{"formula": "dicobalt hexacarbonyl tert-butylacetylene adsorbed on fluorinated rutile TiO2(110), with 5.2 terminal F and 5.2 bridging F per nm²", "case": "adsorbed without dissociation, 0.65/nm²", "xc": "HSE06-D3//r²SCAN+rVV10", "remark": "not checked against measurements; its spin isn't that in which it was relaxed; the program warned about an electronic state; the gap nearly closes, so it's sensitive to the cell and method; depends on the slab's thickness; the surface is metastable, as it has a lower form", "E_ads (negative for stable adsorption) [eV]": -0.98}
{"formula": "bare Ge(100), with buckled dimers (p(2×2))", "case": "N atom (in C4H10N; bonded to 2 C, and to Ge of the surface) of the adsorbed product of the step SiH2(NEt2)2 → SiH2(NEt2)* + NEt2*, coverage 0.78 per nm²", "xc": "r²SCAN+rVV10", "remark": "the product may have lower forms", "N-C bond distance [Å]": 1.46, "interatomic distance of the N-Ge bond (adsorbate to substrate) [Å]": 1.87, "height relative to the topmost heavy atom of the surface before adsorption [Å]": 1.4}
{"formula": "clean InP(001)-2×4 with mixed dimers", "case": "reaction InCl(g) → InCl* (adsorption of a growth species), 2.77 nm² cell", "xc": "rev-vdW-DF2//r²SCAN+rVV10", "remark": "not checked against measurements", "adsorption energy, negative when bound [eV]": -1.31}
{"formula": "Sb_6 cluster on the clean RuAl(110) surface", "case": "non-reacted adsorption configuration", "xc": "RPBE", "remark": "the same calculation in r2SCAN+rVV10 missed its lab check", "energy of the heaped or upright form relative to the flat-lying form [eV]": 2.26}
{"formula": "initially bare rutile-phase GeO₂(110) with O replaced by Cl (2 Cl per O) at an areal density of 3.7 O nm⁻²", "case": "simulation cell with a 1.07 nm² cross-section parallel to the surface", "xc": "r²SCAN+rVV10", "remark": "sensitive to the slab's thickness", "mean net atomic charge (Bader) of added Cl with 2 Ge neighbours [e]": -0.50, "average Cl-Ge distance for added Cl with 2 bonded Ge neighbors [Å]": 2.305}
{"formula": "pristine Rh(111)", "case": "band of the antisymmetric C-H stretch of CH3 bonded to Al (2 modes per cell) at the reacting site before the step Cl* + AlMe2* → AlMe2Cl (earlier: AlMe2Cl monomer dissociates at its bond to Cl), cell covering 1.0 square nanometres", "xc": "rev-vdW-DF2", "bond length averaged over the stretching bonds [Å]": 1.102}
{"formula": "fluorine-modified reconstructed m-HfO₂(001), with O replaced by 2 F (5.7 per 100 Å²)", "case": "recoil ejection of F from the surface, one trajectory with 8.017 eV imparted along the outward normal to the topmost atom, F, held to the surface by 1 F-Hf bond, 1.06 nm² surface cell at 0 K", "xc": "r²SCAN molecular dynamics", "remark": "the fragment may still share charge with the slab where its flight was stopped", "increase in potential energy at t = 6.17 fs [eV]": 1.48, "increase in potential energy at t = 13.24 fs [eV]": 3.24, "increase in potential energy at t = 20.08 fs [eV]": 4.31, "increase in potential energy at t = 29.55 fs [eV]": 5.24, "increase in potential energy at t = 40.37 fs [eV]": 5.77, "increase in potential energy at t = 50.21 fs [eV]": 5.96}
{"formula": "non-crystalline In-Zn oxide of metal composition In:Zn = 2:1", "case": "O atom (of a hydroxyl; neighbours Zn at 2.10 Å (which has 4 O), In at 2.15 Å (5 O), In at 2.23 Å (5 O); H at 1.016 and 2.27 Å; 1.02 Å from the defect) at two interstitial H from a split H2 (charge 0; as one H on metal and a hydroxyl; the metals nearest to either H are Zn at 1.8 Å, In at 2.0 Å, Zn at 2.5 Å, In at 2.6 Å and In at 2.6 Å)", "xc": "HSE06 on r²SCAN geometries", "remark": "such values missed their lab check; a learned potential made the glass; the sign means little, as η is near 1", "¹⁷O quadrupole coupling C_Q (eQV_zz/h) [MHz]": -2.55, "electric-field-gradient (EFG) asymmetry η": 0.97}
{"formula": "gas-phase dissociative ionization e⁻ + CoCp(CO)(NMe3) → CoCp(NMe3)⁺ + CO + 2 e⁻", "xc": "PBE0-D3(BJ)//ωB97X-D3(BJ)", "remark": "not checked against measurements; a ground state's spin is unsure", "thermochemical threshold at 0 K [eV]": 6.78}
{"formula": "AlH(CH₃)₂* → AlH(CH₃)* + CH₃* step on a mixed Al/Ir-terminated IrAl(110) slab carrying 7.8 co-adsorbed Cl per nm²", "case": "1.02 nm² of surface per periodic cell", "xc": "r²SCAN+rVV10//rev-vdW-DF2", "remark": "the same calculation in rev-vdW-DF2 missed its lab check on clean surfaces' barriers; the saddle has no imaginary mode on a rigid slab; the surface itself rearranges; the layer rearranges into a higher form than its reference, and a lower one may exist; the barrier may be too low, as DFT didn't follow the whole path; any barrier to entering the layer is left out", "apparent activation energy relative to the gas-phase reactant [eV]": -1.51}
{"formula": "bare Cu(111)", "case": "C atom (in C2H5N; bonded to 2 H and N) of the adsorbed product of the step NMe2* → MeN=CH2* + H* (earlier: NMe2 is adsorbed alone), coverage 1.14 per nm²", "xc": "r²SCAN on r²SCAN+rVV10 geometries", "remark": "the product may have lower forms", "net Bader charge of the carbon atom in the ground state [e]": 0.67, "Bader atomic charge q(C) in the core-hole final state, hole charge counted [e]": -0.65, "increase in the adsorbate's Bader electron population with the core hole (an overestimate of the charge transfer)": 0.93}
{"formula": "low-cristobalite SiO₂(101) with surface fluorine at an areal density of 4.9 nm⁻²", "case": "O atom (bonded to C and Al, and to Si of the surface) of intact adsorbed AlMe2(OiPr), coverage 0.61 × 10¹⁴ cm⁻²", "xc": "PBEsol ΔSCF on r²SCAN+rVV10 geometries", "remark": "its lab check passed, but had no case like this", "BE(O 1s) relative to E_vac of the surface prior to adsorption (single-line experimental calibration) [eV]": 539.56, "O 1s CLS relative to the substrate component [eV]": 0.63}